Calculated properties

We ran HSE06-D3(BJ)//r2SCAN+rVV10 on the reaction GaMe3 → GaMe2* + Me* (dissociative adsorption) on bare Ge(100), with buckled dimers (p(2×2)) (1.28 nm² cell) (remark: not checked against measurements) and found that its precursor-state adsorption energy before reaction (negative = bound) is -0.65 eV, its overall reaction energy, from the separated reactants to the product is -2.18 eV and its reaction energy ΔE, separated reactants → product, at the most favorable site found is -2.23 eV. We ran DFT-r2SCAN on vacancy-mediated Ni diffusion in AlIr [Pm-3m] (on Ir's site, paired with a vacancy of Ir) and found that its Bader atomic charge of nickel in the transition-state configuration is -1.33 e, its Ni magnetic moment at the saddle point is 0 μ_B, its saddle-point relaxation volume is -0.6 Å^3, its nearest nickel-aluminum distance at the transition state is 2.28 Å and its nearest nickel-iridium distance at the transition state is 2.77 Å. We ran PBE0-D3(BJ)/SMD//B3LYP-D4 with no outer waters and a literature proton hydration energy on the aqueous [Ni(NH3)2(H2O)4]³⁺/²⁺ couple (remark: the same calculation in ωB97M-V/SMD missed its lab check; the method's mean absolute error on like measurements is 0.38 V) and found that its E⁰ vs. standard hydrogen electrode is 2.73 V. When a surface Pt atom (bonded to H and 9 Pt; 0.1 Å above the adsorbate-free surface's top heavy atom; one of 3 alike) beside the adsorbed product of the step OMe* → H2C=O* + H* (earlier: OMe is adsorbed alone) on bare Pt(111) (coverage 0.94 per nm²) is calculated with RPBE ΔSCF on r2SCAN+rVV10 geometries (remark: the program warned about the relaxation's electronic state; the product may have lower forms), the Pt 4f7/2 BE (vs. E_F, one-point calibration to experiment) is 70.88 eV and the Pt 4f7/2 binding energy shift relative to the substrate peak is -0.18 eV.